Calculated properties

Calculations on Cr on Ti's site in rutile TiO2 (P42/mnm) (charge 0, spin 1, about C2 symmetry, nucleus: Ti with 6 O at 1.90 to 2.01 Å, 2.93 Å from the atom with the most spin, mean of 2 alike) with PBEsol on HSE06 geometries (remark: not checked against measurements) yield a ⁴⁷Ti quadrupolar coupling constant of -17.8 MHz.